DFT results

1. Cs3TiS3 (P-1): DFT-r2SCAN B0 18 GPa
2. CsBa20O20 (P1): r2SCAN+rVV10 theoretical band gap 0.39 eV